Simulation summary

- EuCoOS in P63mc, 151Eu Mössbauer spectrum: r2SCAN meta-GGA δIS (Eu, rel. to EuF3) -7.6 mm/s
- AlTeBr in C2/m: r²SCAN+rVV10 shifted to the HSE06 gap static index of refraction (electronic only) 2.19, optical dielectric constant 4.80, RI at 589 nm 2.30, long-wavelength birefringence 0.139, double refraction for 589 nm light 0.200, Abbe number 15
- LaIn2Bi2 in Cmcm: r²SCAN+rVV10 unscreened Drude ħω_p 4.31 eV, lowest of the three principal unscreened plasma energies 2.20 eV, energy of the lowest-lying plasmon 12.29 eV, localized surface plasmon resonance quality factor −ε1/ε2 at 633 nm 0.45, solar-weighted absorptance of an optically thick sample 29 %, visible light transmission (VLT) through a 10 nm film 15 %
- Y2AuSi2 in C2/m: r2SCAN meta-GGA ħω_p 2.73 eV, RMS Fermi velocity 3.22 ×10⁵ m/s, figure of merit ρ0λ 25.9 ×10⁻¹⁶ Ω m², minimum plasma frequency 2.50 eV, maximum plasma frequency 3.04 eV, best-axis ρλ 21.3 ×10⁻¹⁶ Ω m²
- AgPtRhO4 in Imma: r2SCAN meta-GGA energy offset between the first and second valence bands 0.01 eV
- BiCmO3 in C2/m: r2SCAN meta-GGA energy above hull (E_hull) 0.0 meV/atom, atomisation energy per atom 5.31 eV/atom, density 10.67 g cm⁻³, total magnetic moment 0.00 μB per formula unit, formation enthalpy with spin-orbit coupling -2.291 eV/atom
- Ta2Se9 in P-1: r²SCAN+rVV10 average Bader charge of Ta 1.61 e, average Bader charge of Se -0.36 e
- CaFe3Al9 in C2/m: r2SCAN meta-GGA orbital-resolved DOS at EF for Ca 3d (eV⁻¹ per Ca atom) 0.23, orbital-resolved DOS at EF for Fe 3d (eV⁻¹ per Fe atom) 0.68, orbital-resolved DOS at EF for Al 3p (eV⁻¹ per Al atom) 0.18
- Na2DyBiSe4 in P2/m: r²SCAN+rVV10 electron effective mass me* along the b direction 0.18 m_0, me* along a 0.38 m_0, effective mass of electrons along the ab-plane normal 0.87 m_0
- C3H4LiN7O in P-1: r²SCAN+rVV10 a-axis hole effective mass 1.5 m_0
- HfZrCu2Ga2 in P-6m2: r2SCAN meta-GGA EFG Vzz (Hf) -14.4 ×10²¹ V/m², Hf-site field-gradient asymmetry parameter 0.00, absolute value of eQV_zz/h at the hafnium nucleus 1173 MHz, highest nuclear quadrupole resonance frequency of hafnium 251 MHz, EFG Vzz (Zr) -8.84 ×10²¹ V/m², Zr-site field-gradient asymmetry parameter 0.00
- LuHSe in P-6m2: r2SCAN meta-GGA average Bader charge of Lu 1.88 e, average Bader charge of H -0.63 e, average Bader charge of Se -1.25 e
- C17H15NO in P-1: HSE06 hybrid DFT calculated Eg^dir 3.84 eV, calculated E_gap with SO coupling 3.79 eV
- Cu3FeS8 in R-3, 57Fe Mössbauer spectrum: r2SCAN meta-GGA δIS (Fe, rel. to α-Fe) 0.39 mm/s, Fe quadrupole splitting 0.14 mm/s, EFG Vzz (Fe) 0.82 ×10²¹ V/m², Fe-site field-gradient asymmetry parameter 0.00
- Sc3AlC3 in Pnma: HSE06 hybrid DFT calculated energy band gap 0.6 eV
- Y3MnPd12 in P4/mmm: r2SCAN meta-GGA dNN(Mn–Pd) 2.74 Å, shortest Pd–Pd distance 2.74 Å, dNN(Y–Pd) 2.88 Å